Computed values

Within HSE06 on r²SCAN geometries, an O atom (bonded to 1 In, 1 Ga and 1 Zn; 3.97 Å from the defect) at interstitial H (charge +1; as a hydroxyl; nearest metals Ga at 2.3 Å, Ga at 2.5 Å, Ga at 2.6 Å, In at 2.7 Å and In at 3.5 Å) in amorphous indium gallium zinc oxide with an atomic ratio of In:Ga:Zn = 2:2:1 (remark: such values missed their lab check; a learned potential made the glass; includes a lasting rearrangement of the glass) is found to have a ¹⁷O C_Q of 5.42 MHz. An O atom (bonded to 1 In, 1 Ga and 1 Zn; to 2 In, 1 Ga and 1 Zn without the defect; 2.34 Å from the defect) at an O vacancy (charge +2; the missing O was bonded to 1 In, 1 Ga and 2 Zn; nearest metals Zn at 2.2 Å, Zn at 2.4 Å, In at 2.4 Å, Ga at 3.0 Å and In at 3.6 Å) in a-InGaZnO$_{4}$ was studied in DFT-r2SCAN (remark: such values missed their lab check; a learned potential made the glass; includes a lasting rearrangement of the glass), where its ¹⁷O C_Q equals 6.04 MHz and its quadrupolar asymmetry parameter η$_{Q}$ equals 0.55.